Computed values

With r²SCAN, we obtain for KBe<sub>4</sub>AsSe<sub>3</sub> [Amm2] an E<sub>f</sub> of -0.80 eV per atom.

With r²SCAN+U, we obtain for MnVO<sub>4</sub> [Cm] an E<sub>f</sub> of -2.17 eV per atom.

Calculations on CsBaBe4As4 [P4/mmm] with GGA-PBE yield an E<sub>f</sub> of -0.46 eV per atom.

Calculations on KBaFeO<sub>2</sub> [P4/nmm] with r²SCAN yield an E<sub>f</sub> of -1.71 eV per atom.

Calculations on Rb<sub>4</sub>ZnO<sub>3</sub> [C2/c] with GGA-PBE yield an E<sub>f</sub> of -1.17 eV per atom.

Calculations on BaSrF<sub>4</sub> [I4<sub>1</sub>/amd] with r²SCAN yield an E<sub>f</sub> of -4.21 eV per atom.

Calculations on NaY<sub>2</sub>NbO<sub>6</sub> [R3] with r²SCANh yield an E<sub>f</sub> of -3.30 eV per atom.

Calculations on ThB2 [P6/mmm] with r²SCAN yield an E<sub>f</sub> of -0.48 eV per atom.